Calculated properties

Crystal, Space group, Theory, Result
Rb2AsCl5, I4mm, r2SCAN+rVV10, m*_DOS (electrons) 2.8 m0; conduction-band effective DOS at 300 K 1.2e+20 cm⁻³; energy offset of the second conduction band from the first 0.58 eV; hole eff. mass 2.3 m0; mh* (DOS) 5.9 m0; VB effective density of states at 300 K 3.6e+20 cm⁻³
orthorhombic BaCaCdP₂, "Cmc2₁, #36", r2SCAN+rVV10, m*_DOS (electrons) 0.55 m0; conduction-band effective DOS at 300 K 1e+19 cm⁻³; energy offset of the second conduction band from the first 0.79 eV; hole eff. mass 0.57 m0; mh* (DOS) 0.85 m0; VB effective density of states at 300 K 2e+19 cm⁻³
monoclinic sodium nickel carbonophosphate, "P2₁/m, #11", r2SCAN+U, m*_DOS (electrons) 25 m0; conduction-band effective DOS at 300 K 3.1e+21 cm⁻³; spacing of the two lowest conduction bands in the spin channel of the CBM 0.02 eV; hole eff. mass 23 m0; mh* (DOS) 14 m0; VB effective density of states at 300 K 1.3e+21 cm⁻³
monoclinic NaMg₃(HPO₄)₂(PO₄), "C2/c, #15", DFT-r2SCAN, m*_DOS (electrons) 0.47 m0; conduction-band effective DOS at 300 K 8.2e+18 cm⁻³; energy offset of the second conduction band from the first 2.24 eV; hole eff. mass 23 m0; mh* (DOS) 22 m0; VB effective density of states at 300 K 2.5e+21 cm⁻³
orthorhombic C₁₃H₉MnNO₅, "Imma, #74", r2SCAN+rVV10, m*_DOS (electrons) 6.6 m0; conduction-band effective DOS at 300 K 4.2e+20 cm⁻³; spacing of the two lowest conduction bands in the spin channel of the CBM 0.04 eV; mh* (DOS) 22 m0; VB effective density of states at 300 K 2.6e+21 cm⁻³; separation of the two highest valence bands in the VBM spin channel 0.14 eV
monoclinic C₅H₁₁CuNO₇S, "P2₁, #4", r2SCAN+rVV10, m*_DOS (electrons) 17 m0; conduction-band effective DOS at 300 K 1.8e+21 cm⁻³; spacing of the two lowest conduction bands in the spin channel of the CBM 0.00 eV; hole eff. mass 5.7 m0; mh* (DOS) 4.8 m0; VB effective density of states at 300 K 2.6e+20 cm⁻³
trigonal SrHgNiF₆, "P-31c, #163", r2SCAN+U, m*_DOS (electrons) 0.51 m0; conduction-band effective DOS at 300 K 9.3e+18 cm⁻³; spacing of the two lowest conduction bands in the spin channel of the CBM 0.63 eV; spin splitting between the conduction band edges 0.04 eV; hole eff. mass 43 m0; mh* (DOS) 26 m0
orthorhombic NiFeGaO₄, "Imma, #74", r2SCAN+U, m*_DOS (electrons) 7.7 m0; conduction-band effective DOS at 300 K 5.3e+20 cm⁻³; spacing of the two lowest conduction bands in the spin channel of the CBM 0.00 eV; spin splitting between the conduction band edges 0.82 eV; hole eff. mass 1.7 m0; mh* (DOS) 1.2 m0